Calculated properties

When Rh2NiGe (space group Fmmm, orthorhombic) is calculated with r2SCAN, the average Rh Bader charge is -0.31 e, the average Ni Bader charge is 0.18 e and the average Ge Bader charge is 0.44 e. When In2Sn5 (space group Immm, orthorhombic) is calculated with r2SCAN, the average In Bader charge is 0.12 e and the average Sn Bader charge is -0.05 e. When YFeCuGe2 (space group I-4m2, tetragonal) is calculated with r2SCAN, the average Y Bader charge is 1.71 e, the average Fe Bader charge is 0.09 e, the average Cu Bader charge is -0.22 e and the average Ge Bader charge is -0.79 e. When Hf3Mn2Al (space group P4/mmm, tetragonal) is calculated with r2SCAN, the average Hf Bader charge is 1.07 e, the average Mn Bader charge is -1.23 e and the average Al Bader charge is -0.76 e. We ran r2SCAN on Mg7In12Ga (space group R-3, rhombohedral) and found that its average Mg Bader charge is 1.44 e, its average In Bader charge is -0.73 e and its average Ga Bader charge is -1.31 e. When Li4PbSnO6 (space group C2) is calculated with r2SCAN, the average Li Bader charge is 0.91 e, the average Pb Bader charge is 2.06 e, the average Sn Bader charge is 2.48 e and the average O Bader charge is -1.36 e. We ran r2SCAN on GdY3V4O16 (space group C222) and found that its average Gd Bader charge is 2.25 e, its average Y Bader charge is 2.32 e, its average V Bader charge is 2.27 e and its average O Bader charge is -1.14 e. When Ca5Pd6Sn6 (space group Im-3m, cubic) is calculated with r2SCAN, the average Ca Bader charge is 1.41 e, the average Pd Bader charge is -0.80 e and the average Sn Bader charge is -0.37 e. When BaLaMg2Sn2 (space group P-3m1, trigonal) is calculated with r2SCAN, the average Ba Bader charge is 1.21 e, the average La Bader charge is 1.16 e, the average Mg Bader charge is 1.30 e and the average Sn Bader charge is -2.48 e. We ran r2SCAN+rVV10 on C14H14N4S2 (space group P2_1/c, monoclinic) and found that its average C Bader charge is 0.23 e, its average H Bader charge is 0.14 e, its average N Bader charge is -1.31 e and its average S Bader charge is 0.02 e. We ran r2SCAN on Y2IrSn (space group P2_1/m, monoclinic) and found that its average Y Bader charge is 1.64 e, its average Ir Bader charge is -2.19 e and its average Sn Bader charge is -1.09 e. When CaPdGa3 (space group I4mm, tetragonal) is calculated with r2SCAN, the average Ca Bader charge is 1.42 e, the average Pd Bader charge is -1.09 e and the average Ga Bader charge is -0.11 e.